First-principles data

Within DFT (r2SCAN), a (11-1)-oriented surface of monoclinic GaCuSeS (space group #9) (Se termination above Ga, Se and Ga, from the bulk band edges) is found to have an ionisation energy of 5.14 eV.

A (100)-oriented surface of monoclinic Ga4Ba3Si2 (space group #12) (half a plane of Ba termination above Ga and Si) was studied in DFT (r2SCAN), where its outward relaxation of surface Ba atoms relative to the slab center equals -0.19 angstrom.

Within r²SCAN+rVV10 with HSE06 band edges, a vacancy on the Bi sublattice (V_Bi) in monoclinic BiAc2Rb3S6 (space group #12) is found to have a number of unpaired spins in charge state +3 of 0.00, a number of unpaired spins in charge state +1 of 0.00, a number of unpaired spins in charge state -2 of 1 and a number of unpaired spins in charge state -3 of 0.00.

Within DFT (r2SCAN), the (101) surface of KMgP (space group P4/nmm) (ending in K over Mg, from the bulk band edges) is found to have an electron affinity χ of 0.51 eV.

A (0001)-oriented surface of rhombohedral Zr3ON (space group #148) (O termination above 3 Zr) was studied in DFT (r2SCAN), where its specific surface energy equals 1.79 J/m^2.

A statistically disordered mixed crystal of Mg0.625Mn0.375Te (space group #186) was studied in r²SCAN+rVV10, where its cell volume per atom equals 32.6 A^3/atom.

A dilute Cr solute in hexagonal WC (space group P-6m2) was studied in DFT (r2SCAN) (remark: it replaces W), where its dissolution enthalpy under solute-saturated conditions equals 0.67 eV and its change in volume on solute incorporation equals -3.6 Å³ per solute atom.

The (011) surface of La2ZrS5 (space group Pnma) (ending in La over S) was studied in DFT (r2SCAN), where its isotropic surface stress f (tensile positive) equals 1.2 N/m.